DFT results

With r2SCAN, we obtain for LiNd2IrO6 in P21/c a density of states effective mass for electrons of 4.0 m₀, an effective DOS Nc (T = 300 K) of 2e+20 per cm³, a ΔE to next CB (same spin) of 0.00 eV, an effective mass of a hole (m*h) of 13 m₀, a mdh* of 11 m₀ and a VB effective density of states at room temperature of 9.5e+20 per cm³.